Q: What does rev-vdW-DF2 give for SiCl2N(CH3)2 adsorbed on Si-terminated Mo5Si3(110) (remark: this method missed its lab check)?
A: The formation energy against CH4(g), NH3(g), SiH4(g), HCl(g) and H2(g) is -1.70 eV.

Q: What does rev-vdW-DF2 give for the step NH3* + Br* → NH2* + HBr* on Mo(321) with a preadsorbed Br coverage of 6.3 nm⁻² (1.11 nm² cell) (remark: this method missed its lab check on clean surfaces' barriers; the layer rearranges into a higher form than its reference, and a lower one may exist)?
A: The Ea relative to separately adsorbed reactants is 1.70 eV.

Task: estimate the harmonic transition-state theory on RPBE//rev-vdW-DF2 result for the surface reaction CH2C(C)CH2* → CH2C(C)CH* + H* on aluminum-terminated D023-ZrAl3(110).
Answer: log10(kf/s⁻¹) at 200 °C -1.8, log10(kf/s⁻¹) at 300 °C 0.8, log10(kf/s⁻¹) at 400 °C 2.6 and log10 of the reverse rate coefficient in s⁻¹ per surface site at 300 °C, for unit coverages of the reacting species 0.7

Q: What does r2SCAN+rVV10 give for polar orthorhombic (Pca21) Hf0.5Zr0.5O2 with Y on 9.38% of the cation sites and V on 9.38% of the cation sites (stress-free, one quasi-random Hf13Zr13Y3V3O64 cell, single domain, axis 1 the long one and 3 along the polarization as counted from fluorite) (remark: the polar phase is strongly distorted; functionals disagree widely)?
A: The e33 (clamped-ion) is 0.49 C/m² and the internal-strain term of e33 is -2.41 C/m².

Task: estimate the HSE06 on r2SCAN geometries result for an O atom (bonded to 1 In and 2 Ga; 2.67 Å from the defect) at interstitial H (charge -1; as a hydroxyl; nearest metals In at 2.4 Å, In at 2.5 Å, In at 2.5 Å, In at 2.6 Å and Ga at 3.0 Å) in amorphous In-Ga oxide (In:Ga = 2:1) (remark: such values missed their lab check; a learned potential made the glass; metals trap two of the electrons, and in HSE06 such forms are almost never as stable as charge +1; includes a lasting rearrangement of the glass).
Answer: oxygen-17 quadrupolar coupling C_Q 6.07 MHz

Task: estimate the optB88-vdW on rev-vdW-DF2 geometries result for an ordered monolayer of the amine C18H39N (R-NH2 → RNH2*, R = octadecyl) on bare (100) surface of MgO (3.25 molecules per nm², 2 per cell) (remark: not checked against measurements).
Answer: per-molecule reaction energy ΔEr (from the uncoated surface and gaseous reactant, ΔEr < 0 favorable) -2.76 eV

Q: What does GGA-PBEsol give for (Zn, Ge)-codoped AlN in the rocksalt structure (8.33% and 8.33% of cation sites, respectively) (stress-free, one quasi-random Al40Zn4Ge4N48 cell) (remark: the same calculation in HSE06 missed its lab check)?
A: The computed electronic band gap (counting any defect levels) is 2.4 eV.

Q: What does ωB97M-V/SMD//B3LYP-D4 give for the oxidation of the Ge–Si bond in GeH2(SiH3)-SiH3 (a cluster model of SiGe) by aqueous H2O2 in the presence of HCl (3 further explicit waters, etchant at 1 mol/L, its parts already together, one-step oxidation) (remark: this method missed its lab check; ωB97M-V's barriers for Ge and SiGe are far above those from measured etch rates)?
A: The base-10 logarithm of the per-bond Eyring rate in s⁻¹ at 25 °C and a pre-associated etchant concentration of 1 mol L⁻¹ is -10.3.

Q: What does rev-vdW-DF2 give for CH3CH2CH2CH* dissociating to CH3CH2CH2C* + H* on Al/Cu-terminated η2-CuAl(001) (b < c < a) (remark: not checked against measurements)?
A: The ΔE_rxn (species adsorbed separately) is 0.54 eV.

Q: What does r2SCAN ΔSCF on HSE06 geometries give for a Si atom (bonded to 2 O at 1.59 Å, 1 N at 1.82 Å and 1 Si at 2.37 Å; 1.3 Å from the defect's centre; 1.1 Å into the amorphous SiO2 from the interface at the N face (000-1) of GaN) at an O vacancy (charge 0; 1.3 Å into the amorphous SiO2 from the interface at the N face (000-1) of GaN) in a stack of SiO2 on the polar faces of GaN (remark: atoms' shifts narrowly missed their lab check; one small model of the interface; the frozen core made Si's shifts 12% too large in test molecules)?
A: The Si 2p binding energy shift relative to the average inside the defect-free amorphous SiO2 is -1.92 eV.

Task: estimate the HSE06 on r2SCAN geometries result for an In atom (with a share of the trapped electrons; neighbours O at 2.15, 2.16, 2.26 and 2.28 Å; nearest metal In at 3.10 Å; 4.09 Å from the defect) at interstitial H (charge -1; as a hydroxyl; nearest metals In at 2.7 Å, In at 2.8 Å, Zn at 2.9 Å, In at 3.2 Å and In at 3.3 Å) in amorphous multicomponent oxide with In, Ga and Zn cations in a mole ratio of 10:1:1 (remark: such values missed their lab check, which had only other elements; a learned potential made the glass; it may ionize in a larger cell; metals trap two of the electrons, and in HSE06 such forms are almost never as stable as charge +1).
Answer: QCC C_Q for In-115 -205 MHz and ηQ 0.50

Q: What does rev-vdW-DF2 give for WF6 adsorbed at 4.8 CH3 nm⁻² precoverage on the Si-terminated tetragonal WSi2(112) surface (1.24 nm² cell)?
A: The net Bader charge of the adsorbate is -0.37 e, the ΔΦ_ads is 1.07 eV and the wavenumber of the stiffest harmonic adsorbate mode is 679 1/cm.

Q: What does r2SCAN+rVV10 give for a surface Ta atom (bonded to 5 N, and to C of the adsorbate; 0.5 Å below the adsorbate-free surface's top heavy atom) beside reacted CH3F (split into CH3 (on Ta) and F (on Ta)) on bare cubic TaN(100), distorted (coverage 0.65 per nm²) (remark: the thin slab distorts; the surface is metastable, as it has a lower form; other products may be lower)?
A: The shortest Ta–N bond length is 2.19 Å, the longest Ta–N bond length is 2.39 Å and the Ta–C(ads) bond length is 2.19 Å.

Task: estimate the r²SCAN result for GB diffusion of Nb in the Σ5 (210)[001] symmetric tilt GB of fcc Rh (remark: this method missed its lab check).
Answer: energy change on segregation from the lowest-energy site in bulk Rh (negative if energetically favourable) -0.10 eV

Task: estimate the r2SCAN ΔSCF on r2SCAN+rVV10 geometries result for a C atom (bonded to 3 H and Si; one of 3 alike) of intact adsorbed SiMe3(NMe2) on clean m-HfO2(-111) (coverage 0.76 per nm²) (remark: not checked against measurements).
Answer: C 1s binding energy shift vs. C bound to 3 H and Si in gas-phase DMATMS 0.25 eV

Task: estimate the r2SCAN-D4//rev-vdW-DF2 result for the sublimation Zn4(C5H9O)4(Et)4(s) → Zn4(C5H9O)4(Et)4(g) (C5H9O has SMILES [O-]CC1CCC1) (molecular crystal, space group I41/a, 2 formula units per primitive cell) (remark: the same calculation in rev-vdW-DF2 missed its lab check on differences between like compounds).
Answer: static energy of sublimation ΔE_sub, phonons and molecular vibrations excluded 175.0 kJ mol⁻¹, sublimation enthalpy ΔH_sub at 298 K 171.5 kJ mol⁻¹ and DFT-D4 dispersion term in the electronic sublimation energy 124.7 kJ mol⁻¹

Task: estimate the HSE06 on r2SCAN geometries result for V on Si's site at the perfect screw dislocation in SiC (F-43m) (Burgers vector 1/2⟨110⟩, line along ⟨110⟩, core structure: glide set, reconstructed with a double period, one defect per 12.3 Å of line) (remark: the same calculation in r2SCAN missed its lab check in Si).
Answer: defect–dislocation interaction energy, attraction counted as positive, Fermi energy 0.49 eV above the valence band edge 0.83 eV and defect–dislocation interaction energy, attraction counted as positive, Fermi energy 2.23 eV above the valence band edge 1.35 eV

Task: estimate the PBEsol on r2SCAN+rVV10 geometries result for a ferroelectric Pca2_1 ZrO2(001) film sandwiched between Mo(110) electrodes under short-circuit conditions (8 cation planes thick, bcc Mo strained to fit the film, abrupt single-domain model, polarization counted from cubic fluorite, with 1/2 O added and 1/2 H added for each outermost cation at its top interface, at the top electrode) (remark: the same calculation in r2SCAN+rVV10 missed its lab check; includes any change in the interface's bonding).
Answer: change in electron Schottky barrier height on polarization reversal (P away from minus toward the electrode) -0.10 eV

Task: estimate the r2SCAN+rVV10 result for the reaction C=C + HBr → C(Br)-CH of one molecule with one C=C bond in hydrogenated amorphous carbon (a-C:H) with 36% H (modelled as C96H54) (at one 1.37 Å bond picked for a low product, with the attacked C bonded to 1 H and 2 C, and the double bond's other C to 3 C at angles of 108° and 127° to the bond, at the transition state) (remark: the glass is a bond-switching model; the highest of 2 saddles).
Answer: imaginary-mode wavenumber with the rest of the host held rigid 160 1/cm, distance from the attacked C to the double bond's other C 1.50 Å, distance between the attacked C and the Br of the molecule 2.53 Å, separation of the migrating hydrogen from the molecule-derived bromine 2.65 Å and distance from the double bond's other C to the transferred H 1.14 Å

Task: estimate the r2SCAN on HSE06 geometries result for a Li substitutional (Li_C) in cubic diamond (C) (charge 0, spin 3/2, about C3v symmetry).
Answer: total spin population on the C atoms 2.70 electrons and total spin population on the Li atoms 0.30 electrons

Q: What does rev-vdW-DF2 give for an ordered monolayer of the carboxylic acid C7H6O2 (R-COOH → RCOO* + ½ H2, R = phenyl) on clean Pt(111) (5 molecules per nm², 2 per cell) (remark: this kind of calculation missed its lab check; such changes were mostly too negative)?
A: The work function change upon coating is -2.34 eV.

Task: estimate the transition-state theory on PBEsol with r2SCAN+rVV10's prefactor result for a single Ti adatom at an A step (with a square microfacet) of Cu(111) (remark: the same calculation in r2SCAN+rVV10 missed its lab check on barriers; the adatom is metastable, as it's lower once it enters or rearranges the surface).
Answer: ledge-diffusion hop rate per path along the step bottom at 25 °C 1.4e+08 s⁻¹, ledge-diffusion hop rate per path along the step bottom at 100 °C 8.9e+08 s⁻¹, ledge-diffusion hop rate per path along the step bottom at 250 °C 7.4e+09 s⁻¹ and ledge-diffusion hop rate per path along the step bottom at 400 °C 2.4e+10 s⁻¹

Task: estimate the r2SCAN+rVV10 result for the band of the twist of CH2 bonded to C and N (mixed with the rock of CH3 bonded to C; the lower in wavenumber of 2 such; one mode per cell) at the reacting site before the step O-H* + (O)2Hf(NEtMe)2* → (O)3Hf(NEtMe)* + HNEtMe (earlier: Hf(NEtMe)4 binds at O-H and loses NEtMe as HNEtMe, then the grafted group loses NEtMe as HNEtMe to another O-H) on a-SiO2 surface at a coverage of 4.1 OH/nm² (1.5 nm² cell) (remark: such values missed their lab check in r2SCAN+rVV10; one small patch, and a learned potential made the glass).
Answer: harmonic frequency 1290 1/cm

Task: estimate the r2SCAN+rVV10 result for the band of the skeletal bend at C bonded to two C, N and two W (mixed with the symmetric W-C stretch of C bonded to two C, N and two W; the 3rd highest in wavenumber of 3 such; one mode per cell) at the reacting site after the step aniline → NHPh* + H* (aniline dissociates at a bond to H) on clean W(110) (1.1 nm² cell) (remark: such values missed their lab check in r2SCAN+rVV10; the product may have lower forms).
Answer: harmonic frequency 351 1/cm and harmonic frequency with H replaced by D 341 1/cm